OH⁻-mediated scission of the Ge–O bond of the SiGe cluster model GeH(SiH₃)₂-OH in water, 3 extra explicit H2O, [etchant] = 1 M, associative pathway; ωB97M-V/SMD//B3LYP-D4 (remark: this method missed its lab check); ΔEel(separated reactants → reactant complex): -48.3 kJ/mol; E_elec rel. to isolated reactants (TS1, Ge-O formation/H transfer): -23.8 kJ/mol; ΔEel(separated reactants → intermediate adduct): -41.0 kJ/mol; electronic energy of the second transition state (Ge–O bond breaking with hydrogen transfer) with respect to the isolated reactants: -23.4 kJ/mol; electronic energy of the post-reactive complex measured from the reactants at infinite separation: -49.2 kJ/mol
W_Zn-H complex near the a-HfO₂/a-InGaZn₄O₇ interface, 2.7 Å into the a-InGaZn₄O₇ from interface 1; HSE06 (remark: one site in one model; one charge is only metastable; the glass itself may hold the carrier; includes a wider rearrangement of the stack; an unsure charge correction; its depth differs with its charge; not checked against measurements); (+4/+3) charge transition level above the VBM of amorphous InGaZn₄O₇: 2.60 eV; (+4/+2) charge transition level above the VBM of amorphous InGaZn₄O₇: 2.57 eV
Ru(10-11) slab with a single Cu-for-Ru substitution at 0.3 Å depth; RPBE on rescaled rev-vdW-DF2 geometries (remark: the same calculation in rev-vdW-DF2 missed its lab check on pure metals); Cu_Ru defect formation energy with chemical potentials from solid Cu and solid Ru: -0.01 eV; solute segregation energy (zero at the corresponding site 4.4 Å deep, negative where this site is more stable): -0.85 eV
Mg substituting for Al at the Σ5 (310)[001] symmetric tilt grain boundary in θ-CuAl2, segregant areal density 1.1 nm^-2; r2SCAN (remark: not checked against measurements; may include another fault beside the boundary); energy of segregation from the same kind of site in bulk CuAl₂ to the most stable site (negative if bound): -0.41 eV
α-cristobalite SiO₂(101) surface with 4.9 single silanol groups per nm², surface O atom (bonded to Si, and to Si of the adsorbate; 0.3 Å below the adsorbate-free surface's top heavy atom) beside the adsorbed product of the step O-SiHMe2* + O3 → O-SiMe2(OOOH)* (earlier: SiH2Me2 binds at O-H and loses H as H2), surface concentration Γ = 0.61 nm⁻²; r2SCAN on r2SCAN+rVV10 geometries (remark: the product may have lower forms); Bader charge on O in the ground state: -1.64 e; Bader charge on core-ionised O, counting the hole's positive charge: -0.92 e
InGaZnO₄ (amorphous, low density, 5.53 g/cm³), O atom (bonded to 1 In, 2 Ga and 1 Zn; 3.01 Å from the defect) at interstitial H (charge -1; as H on metal; nearest metals Ga at 1.5 Å, Ga at 2.7 Å, Ga at 2.8 Å, Ga at 3.2 Å and Zn at 3.3 Å); HSE06 on r2SCAN geometries (remark: such values missed their lab check; a learned potential made the glass; usually not the lowest form at this charge; includes a lasting rearrangement of the glass); ¹⁷O quadrupole coupling constant (C_Q): 2.38 MHz
organosilicate glass (SiCOH) with CH2 as a quarter of its bridges (modelled as Si32C16O48H32), reaction Si-O + CH3OH → Si-OCH3 + H-O of one molecule with one Si-O bond, at one 1.63 Å bond picked for a low transition state, with the attacked Si bonded to 4 O, and the leaving O to 2 Si at an angle of 134° to the bond, in the product; r2SCAN+rVV10 (remark: the glass is a bond-switching model); net atomic charge on the attacked Si (Bader): 3.25 e; net Bader charge on the departing O: -1.52 e; AIM charge on the oxygen atom from the reactant molecule: -1.39 e; q_Bader(transferred H): 0.69 e
Ir [Fm-3m], Mn-H pair (Mn on Ir's site and interstitial H), 108-site supercell, 1.98 Å apart, sharing 4 host neighbours, H beside 5 Ir; r2SCAN; μ(Mn): 3.55 μ_B; μ(H): 0.00 μ_B
reaction SiI₂OCH(CH₂N(CH₃)₂)(CH₃)* → dmap* + SiI₂* on Ni/Si-terminated NiSi(010) (axes b < a < c), dmap: 1-dimethylamino-2-propoxide; harmonic transition-state theory on optB88-vdW//rev-vdW-DF2 (remark: the same calculation in rev-vdW-DF2 missed its lab check on barriers; the surface itself rearranges); log10 of the forward rate constant in s⁻¹ at 200 °C: 8.5; log10 of the forward rate constant in s⁻¹ at 300 °C: 9.2; log10 of the forward rate constant in s⁻¹ at 400 °C: 9.7; log10 kb (s⁻¹ per site, unit coverages) at 300 °C: 4.2
C-type scandium oxide, Hᵢ-V_O pair, charge -1, atom: Sc with 1 H at 1.99 Å and 5 O at 2.08 to 2.26 Å, 2.0 Å from the defect; HSE06 ΔSCF on r2SCAN geometries (remark: such values missed their lab check, which had only other elements); Sc 2p XPS chemical shift vs. the equivalent site in the defect-free crystal: -1.97 eV; Sc 2p BE shift referenced to the mean over Sc sites in the pristine host: -2.00 eV
hydroxylated (001) face of anatase-phase TiO₂ bearing 4.7 terminal OH groups per square nanometer, N atom (bonded to 2 C, and to Ti of the surface) of intact adsorbed imidazole, surface concentration Γ = 0.78 nm⁻²; PBEsol ΔSCF on r2SCAN+rVV10 geometries (remark: not checked against measurements; the real surface's full reconstruction is left out); core-level N 1s binding-energy shift (relative to N bonded to 2 C in gaseous imidazole): 0.60 eV
amorphous In-Ga oxide (In:Ga = 3:1), In atom (bonded to 6 O; 3.14 Å from the defect) at interstitial H (charge -1; as H on metal; nearest metals In at 1.8 Å, In at 1.9 Å, Ga at 2.8 Å, In at 3.1 Å and In at 3.4 Å); LAK on r2SCAN geometries (remark: such values missed their lab check, which had only other elements; a learned potential made the glass; usually not the lowest form at this charge); nuclear quadrupole interaction constant C_Q(¹¹⁵In): -120 MHz
pristine molybdenum (110) substrate, surface Mo atom (bonded to 10 Mo, and to Hf of the adsorbate; 0.1 Å below the adsorbate-free surface's top heavy atom) beside intact adsorbed Hf(OtBu)4, surface concentration Γ = 0.65 nm⁻²; RPBE ΔSCF on r2SCAN+rVV10 geometries (remark: its lab check passed, but had no case like this); Mo 3d5/2 core-level binding energy relative to EF (calibrated against one experimental peak): 227.42 eV; Mo 3d5/2 BE shift from the substrate signal: -0.47 eV
Si₃N₄ on the polar planes of GaN, Si atom (bonded to 4 N at 1.68 to 1.96 Å; 2.4 Å from the defect's centre; 4.9 Å into the amorphous Si3N4 from the interface at the Ga face (0001) of GaN) at an N vacancy (charge +3; 3.7 Å into the amorphous Si3N4 from the interface at the Ga face (0001) of GaN) in a stack; PBEsol ΔSCF on HSE06 geometries (remark: atoms' shifts narrowly missed their lab check; one small model of the interface; includes a wider rearrangement of the stack; a bond of the stack has broken; a lower structure may be missing; the frozen core made Si's shifts 12% too large in test molecules); ΔEB(Si 2p) referenced to the average line position inside the a-Si₃N₄ layer without the defect: 1.01 eV; initial-state component of the Si 2p binding-energy shift, referenced to the average peak position inside the pristine a-Si₃N₄: 1.04 eV; core-hole screening part of the silicon 2p XPS peak shift from the mean position inside the defect-free amorphous Si₃N₄ layer: -0.03 eV
wurtzite aluminum nitride, Y_Al-Ga_Al pair, charge +1, spin 1/2, about C1 symmetry, nucleus: Al with 4 N at 1.85 to 1.95 Å, 1.95 Å from the atom with the most spin; PBEsol on HSE06 geometries; ²⁷Al nuclear quadrupole coupling constant (NQCC): 9.37 MHz; atomic spin population (Voronoi partitioning): 0.001 electrons
4H-SiC [P63mc], Be on Si's site next to Ga on Si's site, in its lowest form at each charge; DD-r2SCAN (remark: the spin is unsure; not checked against measurements); relaxation volume in charge state 0: 3.7 Å3; rate of change of formation energy with (001) in-plane biaxial tensile strain at charge 0: -15 meV/%; lowest slope of formation energy vs. tensile strain among defect orientations, uniaxial stress along [100], charge 0: -54 meV/%; strain derivative of the defect formation energy for uniaxial stress along [100] (tensile strain positive), charge state 0, maximum over defect orientations: 78 meV/%
amorphous 5:1:3 indium-gallium-zinc oxide, In atom (bonded to 5 O; 3.89 Å from the defect) at an O vacancy (charge +2; the missing O was bonded to 2 In and 2 Zn; nearest metals Zn at 2.4 Å, In at 2.6 Å, Zn at 2.6 Å, In at 2.7 Å and In at 3.3 Å); r2SCAN (remark: not checked against measurements; a learned potential made the glass; includes a lasting rearrangement of the glass; without the cell's charged background, about 0.2 eV higher per unit of positive charge; with the core hole its sign may differ); In 1s XPS binding energy shift (initial-state approximation) referenced to the mean of all In sites in the defect-free film: -0.11 eV; defect-induced initial-state shift in the In 1s binding energy of the same atom: -0.09 eV
Cu/Pt(111) (single adatom, 3% biaxial tensile strain); PBEsol (remark: the same calculation in r2SCAN+rVV10 missed its lab check on metal adatoms); ΔE_ads from the free atom (negative = exothermic): -3.747 eV
a Ga vacancy near the interface of Al2SiO5 on GaN(0001), 3.5 Å into the GaN from interface 1, the Ga face, (0001), of GaN against Al2SiO5, at a site bonded to 4 N, Fermi level at the VBM of GaN, against α-Ga; r2SCAN (remark: one site in one model; the defect moves or rebonds away from this site; includes a wider rearrangement of the stack; not converged with the cell's size; not checked against measurements); formation energy of the +3 charge state: 3.55 eV; formation energy of the +2 charge state: 4.49 eV
amorphous indium-gallium oxide (2:1 In:Ga), O atom (bonded to 4 In at 2.14 to 2.31 Å), quenched structure 4, no defects; r2SCAN (remark: such values missed their lab check; a learned potential made the glass); ¹⁷O quadrupole coupling constant (C_Q): 4.16 MHz; asymmetry ηQ of the quadrupole coupling tensor: 0.53
bilayer of a-Al₂O₃ on top of a-InGaZnO₄, O atom (bonded to 1 Ga at 1.91 Å, 1 Sn at 2.03 Å and 1 In at 2.14 Å; bonded to the added Sn; 1.5 Å into the amorphous InGaZnO4 from the interface) at Sn on Ga's site with added F (charge 0; 2.8 Å into the amorphous InGaZnO4 from the interface) in a stack; HSE06 ΔSCF (remark: atoms' shifts narrowly missed their lab check; one small model of the interface; includes a wider rearrangement of the stack); ΔEB(O 1s) referenced to the average line position inside the a-InGaZnO₄ layer without the defect: 0.06 eV
hafnium oxide (HfO₂) [Pca2₁], V_O-Si_Hf pair, charge -1, spin 1/2, on the O site with 3 Hf at a mean 2.10 Å, about C1 symmetry, nucleus: O with 3 Hf at 2.05 to 2.11 Å, 3.01 Å from the atom with the most spin; DD-PBE0 on HSE06 geometries (remark: the electron may be partly the host's own); isotropic ¹⁷O HFCC: -10.6 MHz; anisotropic part b of the ¹⁷O hyperfine interaction (A∥ = a_iso + 2b): -1.49 MHz; ¹⁷O quadrupole coupling constant: 1.66 MHz; atomic spin population (Voronoi partitioning): 0.022 electrons
the gas-phase ligand exchange Ru(CH3)Cp(CO)2 + AlCl3 → Ru(CH3)Cl(CO)2 + AlCpCl2; ωB97X-D3(BJ); molar reaction entropy ΔrS at T = 298 K and p = 1 bar: 47.0 J/(mol K); vibrational zero-point term in ΔrH: -2.5 kJ/mol
AlInP₂ [P-4m2], Sn_P; r2SCAN with HSE06 band edges (remark: this method missed its lab check); E(0/+) - E_VBM: 0.48 eV; donor ionization energy (0/+): 1.79 eV; acceptor ionization energy (-/0): 0.98 eV; E_CBM - E(-/0): 1.29 eV
H₃O⁺-mediated Ti–O bond hydrolysis in Ti(OH)F₂–OTi(OH)₃ (TiO₂ cluster model) in aqueous solution, extra explicit H2O: 3, etchant: 1 mol/L, reaction type: hydrolysis; ωB97M-V/C-PCM//B3LYP-D4 (remark: this method missed its lab check; the change with temperature is unreliable; the metal has fewer neighbors than in many solids, so may react far more easily than its film; the metal may hold too few waters; ωB97M-V's barriers on metals are below measured ones; forms with a further bridge, which can be much lower, were left out); lg(k/s⁻¹) per bond from Eyring theory at 80 °C and c(etchant) = 1 mol/L: 5.2; lg(k/s⁻¹) per bond from Eyring theory at 160 °C and c(etchant) = 1 mol/L: 6.7
single Nb atom on free-standing monolayer 1H-WS₂ with one S of the top layer substituted by O, at its adsorption site for approach from above; r2SCAN+rVV10; atoms-in-molecules (AIM) charge on Nb: 1.28 e; Hirshfeld spin moment of Nb: 1.67 μ_B; net spin moment: 3 μ_B; nearest-neighbor Nb–O distance: 1.90 Å; nearest-neighbor Nb–S distance: 2.48 Å; nearest-neighbor Nb–W distance: 2.62 Å
Bi3SbTe6 [R-3m], interstitial Cr, an ordered alloy; r2SCAN+rVV10 with HSE06 band edges (remark: a lower state may be missing; a further charge may be stable; a charge may not be stable; this method missed its lab check); highest stable charge state: 3 e
pristine cobalt (0001) substrate, C atom (in CO; bonded to O, and to Co of the surface) of the adsorbed product of the step CCTBA → CO* + C11H10Co2O5* (CCTBA dissociates at its Co-C bond), surface concentration Γ = 1.19 nm⁻²; r2SCAN ΔSCF on r2SCAN+rVV10 geometries (remark: not checked against measurements; the product may have lower forms); core-level C 1s binding-energy shift (relative to C bonded to O and Co in gaseous CCTBA, a mean over 6 such atoms, after adding the adsorbate-free surface's work function): -2.53 eV; initial-state part of the C 1s shift (relative to C bonded to O and Co in gaseous CCTBA, a mean over 6 such atoms, after adding the adsorbate-free surface's work function): 0.12 eV; final-state (screening) part of the C 1s shift (relative to C bonded to O and Co in gaseous CCTBA, a mean over 6 such atoms, after adding the adsorbate-free surface's work function): -2.65 eV
hexagonal boron nitride, Mg_B-C_B pair, at the measured lattice, charge 0, atom: Mg with 4 N at 1.88 to 2.20 Å, part of the defect; r2SCAN; ground-state Bader charge of Mg: 1.61 e
Cl-doped amorphous In-Ga-O (one Cl_O, In:Ga = 1:5), Ga–O bond distances of 1.87, 1.91 and 1.92 Å at this oxygen site before the defect is introduced; r2SCAN (remark: a learned potential made the glass; not checked against measurements; one site in one model; includes a lasting rearrangement of the glass); energy of the oxygen vacancy filling reaction with half a molecule of Cl₂ (defect charge 0 unfilled and +1 filled, Fermi level at the conduction band minimum, negative if favoured): -2.17 eV; energy of the oxygen vacancy filling reaction with half a molecule of Cl₂ (defect charge +2 unfilled and +1 filled, Fermi level at the conduction band minimum, negative if favoured): -1.49 eV
Pd diffusion along the coincidence interface of Ir(111) with O-terminated α-quartz SiO2(0001), matched at 13:4 surface cells, rotated by 13.9°, SiO2 strained by -0.4% and -0.4%; RPBE (remark: the same calculation in r2SCAN missed its lab check; an idealized interface); Em of the Pd–vacancy complex on Ir sites, ∥ [-101]: 3.05 eV; Em of the Pd–vacancy complex on Ir sites, ∥ [1-21]: 3.05 eV; diffusion barrier of the Pd interstitial or interstitialcy along [-101]: 1.74 eV; diffusion barrier of the Pd interstitial or interstitialcy along [1-21]: 1.74 eV
gaseous Sn(vinyl)3, name: trivinyltin; binary-encounter-Bethe (BEB) theory on G0W0 levels//ωB97X-D3(BJ) (remark: not checked against measurements); total ionisation cross section σ_ion for 50 eV electrons: 20.1 Å²; total ionisation cross section σ_ion for 70 eV electrons: 20.6 Å²; total ionisation cross section σ_ion for 100 eV electrons: 19.5 Å²; total ionisation cross section σ_ion for 200 eV electrons: 14.9 Å²; total ionisation cross section σ_ion for 500 eV electrons: 8.51 Å²; total ionisation cross section σ_ion for 1000 eV electrons: 5.10 Å²